With LAK, we obtain for Zr2NiP2 in P63/mmc (r2SCAN structure) a ballistic conductance per unit area across the (0001) plane of 0.156 ×10¹⁵ S/m², a ballistic conductance per unit area across the (10-10) plane of 0.175 ×10¹⁵ S/m², a ballistic conductance per unit area across the (11-20) plane of 0.171 ×10¹⁵ S/m² and a ballistic conductance per unit area across the (10-11) plane of 0.174 ×10¹⁵ S/m².
With scalar-relativistic r2SCAN, we obtain for a free pair of neutral lithium and oxygen atoms (minimum-energy electronic state among those found) an energy separation of the two lowest-lying electronic configurations found at an internuclear distance of 1.3 Å of 0.56 eV.
Calculations on the intermediate in the aqueous oxidation of the Ge-Si bond of GeH2(SiH3)-SiH3 (a cluster model of SiGe) by HO2⁻ (2 further explicit waters, etchant at 1 mol/L, multistep oxidation; at this point: with the bond whole) with B3LYP-D4/C-PCM yield a Ge-Si bond distance (bond to the leaving group) of 2.592 angstrom.
Calculations on the reaction [C4H10O3P]H* + MoO2Cl2 → [C4H10O3P]MoO2Cl* + HCl at a full inhibitor layer of butylphosphonic acid (bound by BuPO3H2 + OH* → PC4H10O3* + H2O; 4.5 per nm²) on hydroxylated monoclinic ZrO2(-111), with 4.5 bridging OH per nm² (1.33 nm² cell, gas at 10 Pa) with transition-state theory on HSE06-D3(BJ)//r2SCAN+rVV10 (remark: not checked against measurements; a chelated product may be lower; the reference layer relaxed to a lower form; the separated products may be too high; with estimated vibrations) yield a −kB d ln k_des/d(1/T) of the gaseous product at 400 °C of 0.48 eV and a log10 k in s⁻¹ for the product desorption step at 400 °C of 11.4.
Calculations on the gas-phase silylation reaction TaBr₅ + SiH₄ → Ta(SiH₃)Br₄ + HBr with ωB97X-D3(BJ) yield a singlet TS entropy relative to isolated reactants (T = 298 K, p = 1 bar) of -122.0 J/(mol K) and a ZPE correction to the singlet barrier height measured from the isolated reactants of -2.6 kJ mol⁻¹.
Calculations on the gas-phase addition reaction of MoO₂Br₂ with SiH₄ giving Mo(SiH₃O)(OH)Br₂ with ωB97X-D3(BJ) yield a Hirshfeld charge at the Mo center of the product of 0.72 e and a Hirshfeld charge at the Si center of the product of 0.38 e.
With CCSD(T)//ωB97X-D3(BJ), we obtain for the gas-phase dissociative ionization e⁻ + SiCl2(OiPr) → SiCl(OiPr) + Cl⁺ + 2 e⁻ (remark: not checked against measurements) a thermodynamic energy threshold E_thr at 0 K of 15.54 eV.
Calculations on an O atom (bonded to 1 In, 1 Ga and 1 Zn; 2.75 Å from the defect) at interstitial H (charge -1; as H on metal; nearest metals Ga at 1.6 Å, In at 2.4 Å, Zn at 2.9 Å, Ga at 2.9 Å and Ga at 3.0 Å) in amorphous indium gallium zinc oxide with an atomic ratio of In:Ga:Zn = 1:3:6 with r2SCAN meta-GGA (remark: not checked against measurements; a learned potential made the glass; usually not the lowest form at this charge; without the cell's charged background, about 0.2 eV higher per unit of positive charge; with the core hole its sign may differ) yield an O 1s binding energy shift in the initial-state approximation, relative to the O mean in the pristine film of -0.27 eV and an O 1s BE shift (initial state only, same atom, defective minus pristine) of -0.01 eV.
With HSE06 on r2SCAN geometries, we obtain for an O atom (bonded to 2 In and 1 Ga; 4.00 Å from the defect) at an O vacancy holding one H (charge +1; as H on metal; the missing O was bonded to 4 In; nearest metals In at 2.0 Å, In at 2.1 Å, In at 2.2 Å, In at 2.8 Å and In at 3.7 Å) in amorphous In-Ga-Zn oxide (In:Ga:Zn = 4:1:1) (remark: such values missed their lab check; a learned potential made the glass) a ¹⁷O C_Q of 5.51 MHz.
Calculations on the gas-phase dissociative electron attachment e⁻ + c-C4H6F2 → C4H5F2⁻ (SMILES FC1(F)[CH]CC1) + H (parent molecule: 1,1-difluorocyclobutane) with CCSD(T)//ωB97X-D3(BJ) (remark: not checked against measurements) yield a thermodynamic energy threshold E_thr at 0 K of 3.24 eV.
Calculations on an O atom (bonded to 1 In, 2 Ga and 1 Zn; 3.11 Å from the defect) at an O vacancy (charge 0; the missing O was bonded to 3 In and 1 Ga; nearest metals In at 1.9 Å, In at 2.0 Å, In at 2.5 Å, Ga at 2.5 Å and Ga at 2.9 Å) in amorphous InGaZnO4 with r2SCAN meta-GGA (remark: such values missed their lab check; a learned potential made the glass) yield a ¹⁷O C_Q of -2.03 MHz and an EFG asymmetry parameter η of 0.69.
With LAK on r2SCAN geometries, we obtain for an O atom (bonded to 2 In and 1 Ga; 3.43 Å from the defect) at an O vacancy holding two H (charge +2; as one H on metal and a hydroxyl; the missing O was bonded to 2 Ga and 1 Zn; nearest metals Ga at 1.7 Å, Zn at 1.9 Å, Ga at 2.5 Å, Ga at 3.1 Å and In at 3.5 Å) in amorphous In-Ga-Zn oxide (In:Ga:Zn = 1:3:2) (remark: such values missed their lab check; a learned potential made the glass) a ¹⁷O C_Q of 4.91 MHz.
With r2SCAN molecular dynamics, we obtain for the recoil ejection of W from the surface of bare W(100) (kick along the outward normal to the W atom, which has 9 W-W bonds to the surface and is outermost, 0.80 nm² cell at 0 K, one trajectory after a recoil of 8.911 eV) a height of the W atom above its initial position at 192.06 fs of 3.52 angstrom and a height of the W atom above its initial position at 246.06 fs of 4.02 angstrom.
With DFT (PBEsol), we obtain for TiO₂ with a rutile-type crystal structure ((110) film strained 50% of the way to the lattice of MoO2, space group Imma, the ideal rutile cell's axes a ≤ b, single domain at 0 K and fixed strain) (remark: the same calculation in r2SCAN+rVV10 missed its lab check; undoped rutile TiO2 comes out much too soft) a min. principal dielectric constant (static) of 84.0, an intermediate principal static dielectric constant of 124 and a largest principal component of the total (electronic + ionic) static dielectric tensor of 198.
Calculations on the solute B(OH)₂-OSi(OH)₃ in liquid H2O (starting species, no attack yet on the dash-marked bond) with ωB97M-V/SMD//B3LYP-D4 yield a B–O(leaving group) Wiberg bond index of 0.94, an IAO charge on the central B atom of 0.99 e, an IAO charge q(O) of the leaving atom of -0.89 e, a highest occupied molecular orbital (HOMO) energy of -11.565 eV and a lowest unoccupied molecular orbital (LUMO) energy (state may be diffuse) of 0.490 eV.
Calculations on the +2 charge state of the peroxide created when holes self-trap in amorphous 2:3:1 In-Ga-Zn oxide (on atoms within a few Å of an O site at the top of the valence band, originally bonded to Ga at 1.79 Å, In at 2.06 Å, Fermi level at the conduction band minimum, against the perfect film) with HSE06 (relaxed in HSE06) (remark: a learned potential made the glass; not checked against measurements, and a related check on crystals missed; one site in one model) yield a formation energy at charge +2 of 2.93 eV.
With r2SCAN+rVV10, we obtain for a C atom (bonded to 3 H and Si; one of 4 alike) of intact adsorbed SiMe3(NHSiMe3) on bare Mo(110) (coverage 0.89 per nm²) a carbon–hydrogen bond length of 1.09 angstrom, a carbon–silicon bond length of 1.87 angstrom and a height along the surface normal, measured from the adsorbate-free slab's topmost heavy atom of 4.8 angstrom.
Calculations on interstitial O₂ in an amorphous In–Ga–Zn oxide with atomic ratio In:Ga:Zn = 3:1:2 (located by a void, where at net charge 0 it sits as triplet molecular O₂, one end forming a 2.59 Å In–O bond and the other O free of metal bonds) with r2SCAN meta-GGA (remark: a learned potential made the glass; not checked against measurements, and a related check on crystals missed; one site in one model) yield a (0/-2) charge transition level below the CBM of 0.12 eV, a (0/-1) charge transition level below the CBM of 0.19 eV and a (-1/-2) charge transition level below the CBM of 0.04 eV.
Calculations on reacted O3 (split into 3 × O (on In and P)) on bare InP(110) (coverage 0.68 per nm²) with r2SCAN on r2SCAN+rVV10 geometries (remark: other products may be lower) yield an adsorbate-induced vacuum level shift relative to the adsorbate-free surface of 0.01 eV.
Calculations on the fifth transition state in the aqueous cleavage of the Si-O bond of Si(OH)3-OB(OH)3⁻ (a cluster model of borosilicate glass) by HF with H3O⁺ (3 further explicit waters, etchant at 1 mol/L, its parts already together, associative path; at this point: Si-O breaks) with ωB97M-V/SMD//B3LYP-D4 yield a Si–O(leaving group) Wiberg bond index of 0.23, an IAO charge on the central Si atom of 1.95 e and an IAO charge q(O) of the leaving atom of -0.74 e.
Calculations on N at an interstitial site in monoclinic hafnium oxide (most stable geometry for each charge state) with HSE06 hybrid DFT (remark: the supercell may bias an open shell's anisotropy; not checked against measurements) yield a minimum principal component of the elastic dipole tensor, charge state +2, Fermi level at the valence band maximum (positive for expansion) of 3.9 eV, an elastic dipole P_mid (intermediate eigenvalue, positive for outward expansion of the crystal), charge +2, EF = VBM of 7.7 eV and a highest elastic dipole principal value for the defect with charge +2, Fermi level at the top of the valence band (expansion positive) of 12.1 eV.
Calculations on Ta at an interstitial site in silicon (charge +2, spin 3/2, about Td symmetry, nucleus: Si with 4 Si at 2.35 to 2.44 Å and 1 Ta at 2.79 Å, 2.79 Å from the atom with the most spin, mean of 6 alike) with r2SCAN on HSE06 geometries (remark: sensitive to the k-mesh) yield an atomic spin population (Voronoi partitioning) of 0.137 electrons.
With r2SCAN meta-GGA, we obtain for a Ga atom (with a share of the trapped electrons; neighbours O at 1.88, 1.90 and 1.91 Å; nearest metal Ga at 2.49 Å; 3.48 Å from the defect) at interstitial H (charge -1; as a hydroxyl; nearest metals Ga at 2.6 Å, Ga at 2.6 Å, Ga at 2.8 Å, Ga at 2.8 Å and Ga at 2.9 Å) in Ga₂O₃ (amorphous) (remark: such values missed their lab check; a learned potential made the glass; metals trap two of the electrons, and in HSE06 such forms are almost never as stable as charge +1) a ⁷¹Ga quadrupole coupling C_Q (eQV_zz/h) of -25.0 MHz and an EFG asymmetry parameter η of 0.53.
With PBEsol (partly with r2SCAN force constants) + T-matrix and Boltzmann transport, we obtain for I on C's site in 4H-SiC in P63mc (4H polytype, hexagonal (h) C site, charge +3, no free-carrier scattering, averaged over directions) (remark: the same calculation in r2SCAN missed its lab check on dopants that give free carriers; the defect's scattering is probably a little low; from a small supercell, whose images affect the defect strongly) a critical defect concentration for a 10% drop in κL at 300 K of 9.3e+17 cm^-3 and a critical defect concentration for a 50% drop in κL at 300 K of 2.9e+19 cm^-3.